Calculations on In2TeSe2 (space group I41md) (at 600 K) with r2SCAN+rVV10 yield a 50% quantile of the κL-weighted phonon frequency distribution for a 100 nm grain size of 22 cm^-1 and a 90% quantile of the κL-weighted phonon frequency distribution for a 100 nm grain size of 106 cm^-1.
With r2SCAN+U, we obtain for CaCoFeF₆ (space group P4₂nm) (at 300 K) a 50% quantile of the κL-weighted phonon frequency distribution for a 100 nm grain size of 77 cm^-1 and a 90% quantile of the κL-weighted phonon frequency distribution for a 100 nm grain size of 236 cm^-1.
Calculations on CuFeCr4S8 (space group F-43m) (at 600 K) with r²SCAN yield a 50% quantile of the κL-weighted phonon frequency distribution for a 100 nm grain size of 75 cm^-1 and a 90% quantile of the κL-weighted phonon frequency distribution for a 100 nm grain size of 167 cm^-1.
Calculations on CdI₂ (space group P-3m1) (at 300 K) with r2SCAN+rVV10 yield a 50% quantile of the κL-weighted phonon frequency distribution for a 100 nm grain size of 33 cm^-1 and a 90% quantile of the κL-weighted phonon frequency distribution for a 100 nm grain size of 67 cm^-1.
With r²SCAN, we obtain for Mg₂ZnO₃ (space group Cmc2₁) (at 300 K) a 50% quantile of the κL-weighted phonon frequency distribution for a 100 nm grain size of 120 cm^-1 and a 90% quantile of the κL-weighted phonon frequency distribution for a 100 nm grain size of 281 cm^-1.
With r²SCAN, we obtain for AlSnSbO₆ (space group P-31c) (at 600 K) a 50% quantile of the κL-weighted phonon frequency distribution for a 100 nm grain size of 121 cm^-1 and a 90% quantile of the κL-weighted phonon frequency distribution for a 100 nm grain size of 300 cm^-1.
With r2SCAN+U, we obtain for Mg3Ni3MnO8 (space group R-3m) (at 600 K) a 50% quantile of the κL-weighted phonon frequency distribution for a 100 nm grain size of 117 cm^-1 and a 90% quantile of the κL-weighted phonon frequency distribution for a 100 nm grain size of 345 cm^-1.
Calculations on RbGaH₂ (space group Pnma) (at 300 K) with r²SCAN yield a 50% quantile of the κL-weighted phonon frequency distribution for a 100 nm grain size of 50 cm^-1 and a 90% quantile of the κL-weighted phonon frequency distribution for a 100 nm grain size of 221 cm^-1.
With r2SCAN+U, we obtain for BaVSi₂O₇ (space group Cmcm) (at 300 K) a 50% quantile of the κL-weighted phonon frequency distribution for a 100 nm grain size of 96 cm^-1 and a 90% quantile of the κL-weighted phonon frequency distribution for a 100 nm grain size of 391 cm^-1.
Calculations on ZnWN₂ (space group P6₃/mmc) (at 600 K) with r²SCAN yield a 50% quantile of the κL-weighted phonon frequency distribution for a 100 nm grain size of 152 cm^-1 and a 90% quantile of the κL-weighted phonon frequency distribution for a 100 nm grain size of 246 cm^-1.
With r²SCAN, we obtain for Y₄N₂Te₂S (space group C2/m) (at 300 K) a 50% quantile of the κL-weighted phonon frequency distribution for a 100 nm grain size of 73 cm^-1 and a 90% quantile of the κL-weighted phonon frequency distribution for a 100 nm grain size of 185 cm^-1.
Calculations on Co4SnSe8 (space group F-43m) (at 300 K) with r²SCAN yield a 50% quantile of the κL-weighted phonon frequency distribution for a 100 nm grain size of 52 cm^-1 and a 90% quantile of the κL-weighted phonon frequency distribution for a 100 nm grain size of 109 cm^-1.
With r²SCAN, we obtain for SrZnZr₂N₄ (space group Cmcm) (at 300 K) a 50% quantile of the κL-weighted phonon frequency distribution for a 100 nm grain size of 111 cm^-1 and a 90% quantile of the κL-weighted phonon frequency distribution for a 100 nm grain size of 317 cm^-1.
With r2SCAN+U, we obtain for LiCrCl₄ (space group Imma) (at 300 K) a 50% quantile of the κL-weighted phonon frequency distribution for a 100 nm grain size of 62 cm^-1 and a 90% quantile of the κL-weighted phonon frequency distribution for a 100 nm grain size of 171 cm^-1.
With r²SCAN, we obtain for BiAlO₃ (space group Pcca) (at 300 K) a 50% quantile of the κL-weighted phonon frequency distribution for a 100 nm grain size of 75 cm^-1 and a 90% quantile of the κL-weighted phonon frequency distribution for a 100 nm grain size of 363 cm^-1.
Calculations on GeSbTe₃ (space group R-3) (at 600 K) with r2SCAN+rVV10 yield a 50% quantile of the κL-weighted phonon frequency distribution for a 100 nm grain size of 29 cm^-1 and a 90% quantile of the κL-weighted phonon frequency distribution for a 100 nm grain size of 66 cm^-1.
Calculations on ordered Hf₀.₅Ti₀.₅S₃ (space group Pm) (at 600 K) with r2SCAN+rVV10 yield a 50% quantile of the κL-weighted phonon frequency distribution for a 100 nm grain size of 67 cm^-1 and a 90% quantile of the κL-weighted phonon frequency distribution for a 100 nm grain size of 163 cm^-1.
Calculations on Mg14CoMnO16 (space group P4/mmm) (at 300 K) with r2SCAN+U yield a 50% quantile of the κL-weighted phonon frequency distribution for a 100 nm grain size of 165 cm^-1 and a 90% quantile of the κL-weighted phonon frequency distribution for a 100 nm grain size of 375 cm^-1.
With r2SCAN+U, we obtain for Mo₂O₃ (space group R-3c) (at 300 K) a 50% quantile of the κL-weighted phonon frequency distribution for a 100 nm grain size of 104 cm^-1 and a 90% quantile of the κL-weighted phonon frequency distribution for a 100 nm grain size of 216 cm^-1.
Calculations on NiHf₂S₄ (space group Cm) (at 300 K) with r²SCAN yield a 50% quantile of the κL-weighted phonon frequency distribution for a 100 nm grain size of 60 cm^-1 and a 90% quantile of the κL-weighted phonon frequency distribution for a 100 nm grain size of 111 cm^-1.
With r2SCAN+rVV10, we obtain for K₂NaGaP₂ (space group Ibam) (at 300 K) a 50% quantile of the κL-weighted phonon frequency distribution for a 100 nm grain size of 60 cm^-1 and a 90% quantile of the κL-weighted phonon frequency distribution for a 100 nm grain size of 148 cm^-1.
With r2SCAN+rVV10, we obtain for Ba₂MgSbAs (space group Cmc2₁) (at 600 K) a 50% quantile of the κL-weighted phonon frequency distribution for a 100 nm grain size of 34 cm^-1 and a 90% quantile of the κL-weighted phonon frequency distribution for a 100 nm grain size of 82 cm^-1.
Calculations on Ca5TaN5 (space group Pbcm) (at 600 K) with r²SCAN yield a 50% quantile of the κL-weighted phonon frequency distribution for a 100 nm grain size of 71 cm^-1 and a 90% quantile of the κL-weighted phonon frequency distribution for a 100 nm grain size of 220 cm^-1.
With r²SCAN, we obtain for BaSi₇P₁₀ (space group P1) (at 600 K) a 50% quantile of the κL-weighted phonon frequency distribution for a 100 nm grain size of 87 cm^-1 and a 90% quantile of the κL-weighted phonon frequency distribution for a 100 nm grain size of 225 cm^-1.